DFT results

When yttrium orthoborate in R$\bar{3}$c is calculated with PBEsol, at the ground state's structure, the estimated depth of the Ce³⁺ 5d level below the conduction band edge is 1.06 eV. When Ba$_2$YAlO$_5$ in P2$_1$/m (site: Ba) is calculated with r²SCAN+U, at the ground state's structure, the estimated depth of the Ce³⁺ 5d level below the conduction band edge is 0.43 eV. When SrCa2AlO4F in I4/mcm is calculated with PBEsol, at the ground state's structure, the estimated depth of the Ce³⁺ 5d level below the conduction band edge is 1.18 eV. When Li$_2$BaSrGa$_2$N$_4$ in P2$_1$/c is calculated with r²SCAN+U, at the ground state's structure, the estimated depth of the Ce³⁺ 5d level below the conduction band edge is 0.02 eV. When LaMgBePN$_4$ in P1 (site: La2) is calculated with PBEsol, at the ground state's structure, the estimated depth of the Ce³⁺ 5d level below the conduction band edge is 0.30 eV. We ran r²SCAN+U, at the ground state's structure on Li2SrCaGa2N4 in P21/c (site: Sr) and found that its estimated depth of the Ce³⁺ 5d level below the conduction band edge is 0.52 eV. We ran PBEsol, at the ground state's structure on N-melilite (Y$_2$Si$_3$O$_3$N$_4$) and found that its estimated depth of the Ce³⁺ 5d level below the conduction band edge is 0.42 eV. We ran r²SCAN+U, at the ground state's structure on Rb5Gd2Sc3O10 in P2/c and found that its estimated depth of the Ce³⁺ 5d level below the conduction band edge is 0.27 eV. We ran r²SCAN+U, at the ground state's structure on Lu$_2$OCl$_4$ in P4$_2$/n and found that its estimated depth of the Ce³⁺ 5d level below the conduction band edge is 1.25 eV. When monticellite (CaMgSiO4) in Pnma is calculated with PBEsol, at the ground state's structure, the estimated depth of the Ce³⁺ 5d level below the conduction band edge is 0.63 eV. We ran r²SCAN+U, at the ground state's structure on Sr$_6$MgHf(BO$_3$)$_6$ in R$\bar{3}$ and found that its estimated depth of the Ce³⁺ 5d level below the conduction band edge is 1.21 eV. We ran r²SCAN+U, at the ground state's structure on orthorhombic dibarium silicate in Pnma and found that its estimated depth of the Ce³⁺ 5d level below the conduction band edge is 1.12 eV. We ran r²SCAN+U, at the ground state's structure on Li$_8$Sr$_3$Ca$_3$CuP$_3$N$_{12}$ in P2$_1$ and found that its estimated depth of the Ce³⁺ 5d level below the conduction band edge is 0.72 eV. We ran PBEsol, at the ground state's structure on lanthanum gadolinium oxide in P3m1 and found that its estimated depth of the Ce³⁺ 5d level below the conduction band edge is 0.32 eV. We ran r²SCAN+U, at the ground state's structure on NaBaLaSiO5 in Ima2 and found that its estimated depth of the Ce³⁺ 5d level below the conduction band edge is 0.84 eV. We ran r²SCAN+U, at the ground state's structure on LaMg$_2$PN$_4$ in I$\bar{4}$2m and found that its estimated depth of the Ce³⁺ 5d level below the conduction band edge is 0.55 eV. We ran PBEsol, at the ground state's structure on GdLu$_2$H$_3$O$_3$ in Imm2 and found that its estimated depth of the Ce³⁺ 5d level below the conduction band edge is 0.77 eV.